Within PET-MAD-S 1.6 (machine-learned potential), TiNbAlC (space group P-6m2) (P-6m2 order with 33% unlike pairs) is found to have a total energy with respect to the P-3m1-ordered phase of -28.28 meV atom⁻¹.
ZrTaAlC (space group P6_3mc) was studied in DFT-PBE (remark: doubtful), where its total energy with respect to the P-3m1-ordered phase equals -38.35 meV atom⁻¹.